DFT results

CaYMn2O6 (Pmn2_1) / PBE+U / a 7.540 Å / cell length b 5.557 Å / length of lattice vector c 5.348 Å
Sr2HfRuO6 (P4/mmm), at 5 GPa / PBE / a 4.005 Å / length of lattice vector c 8.055 Å / crystallographic density D_x 7.080 g/cc / average nearest-neighbour interatomic distance 2.154 Å / smallest first-neighbour distance of strontium 2.797 Å / distance from strontium to the furthest atom in its first coordination sphere 2.883 Å
Li4CoF7 (F-43m) / PBE (remark: doubtful) / a 8.365 Å / average nearest-neighbour interatomic distance 1.855 Å
HfZrTaS6, 2D sheet / PBE / a 3.551 Å / cell length b 18.52 Å / average nearest-neighbour interatomic distance 2.509 Å / distance between the outermost atomic planes 3.001 Å / smallest first-neighbour distance of sulfur 2.469 Å / distance from sulfur to the furthest atom in its first coordination sphere 2.586 Å
Pt3NiGeSi3 (Pm) / PBE / a 5.590 Å / cell length b 3.576 Å / length of lattice vector c 6.001 Å / crystallographic density D_x 11.09 g/cc / average nearest-neighbour interatomic distance 2.397 Å / angle β between the conventional lattice vectors a and c 90.09 °
HfSnSeS3, 2D sheet, -1.6% uniaxial strain in its plane, at right angles to a shortest lattice vector / PBE / a 7.412 Å / cell length b 12.84 Å / average nearest-neighbour interatomic distance 2.586 Å / distance between the outermost atomic planes 3.295 Å / smallest first-neighbour distance of tin 2.582 Å / distance from tin to the furthest atom in its first coordination sphere 2.686 Å
SnGeSSe3 (Pm), +0.8% biaxial strain in the (001) plane / PBE+D3(BJ) / a 6.408 Å / cell length b 3.714 Å / length of lattice vector c 11.67 Å / crystallographic density D_x 5.504 g/cc / average nearest-neighbour interatomic distance 2.592 Å / smallest first-neighbour distance of germanium 2.482 Å
SnGe4S2Se3 (R3m), -1% biaxial strain in the (10-10) plane / LDA / a 3.927 Å / length of lattice vector c 48.22 Å / crystallographic density D_x 5.575 g/cc / average nearest-neighbour interatomic distance 2.613 Å / smallest first-neighbour distance of tin 2.710 Å / distance from tin to the furthest atom in its first coordination sphere 2.865 Å
Co7Ga6Ge2 (Fd-3m) / PBE / a 11.48 Å
FePtNi6 (Fm-3m) / PBE / a 7.210 Å / crystallographic density D_x 10.69 g/cc / average nearest-neighbour interatomic distance 2.549 Å / smallest first-neighbour distance of platinum 2.549 Å / distance from platinum to the furthest atom in its first coordination sphere 2.549 Å
Ti4InAlN2 (P-6m2), +2.4% biaxial strain in the (11-20) plane / PBEsol / a 3.055 Å / length of lattice vector c 14.05 Å / crystallographic density D_x 5.379 g/cc / average nearest-neighbour interatomic distance 2.287 Å / smallest first-neighbour distance of aluminum 2.880 Å / distance from aluminum to the furthest atom in its first coordination sphere 3.055 Å
In2NAs (P-4m2) / PBEsol / a 3.901 Å / length of lattice vector c 5.559 Å / crystallographic density D_x 6.254 g/cc / average nearest-neighbour interatomic distance 2.324 Å